Simulation summary

- monoclinic Pb5SnTe6 (C2/m, No. 12): DFT (PBEsol) formation energy per atom -0.36 eV per atom
- RhAgAuZn3 (I4/mmm): r2SCAN meta-GGA volume 14.8 Å^3/atom
- ZrV2Te6 (C2/m), sheet, 1 layer: rVV10 cleavage energy 0.44 J/m^2
- hexagonal KCuS (P63/mmc, No. 194), neutral native Cu interstitial (Cu_i), 24-atom cell, from the pure elements: DFT (PBEsol) ΔEf 2.96 eV
- CuMnZrS4 (Imma), As substituting for S (next to 1 Cu, 1 Mn and 2 Zr), 1 in 16: DFT (PBEsol) DOS within ~0.4 eV of EF 0.454 states/eV per atom, degree of spin polarisation around EF 0.79 %, total spin magnetic moment of the cell 13.02 μB, highest spin moment of any atom 3.278 μB
- In7GaSe8, neutral Se-on-In antisite defect (Se_In) (site 1 of 3) in a sheet, 32-atom cell: HSE06 hybrid DFT (remark: doubtful) valence band maximum below the vacuum level 6.48 eV
- tetragonal Rh3Pd (P4/mmm, No. 123): r²SCAN+SOC DOS within ~0.4 eV of EF 1.421 states/eV per atom
- orthorhombic CoPt2 (Cmcm, No. 63), (001)-oriented surface, 5.7 Å film: DFT-LDA work function 5.43 eV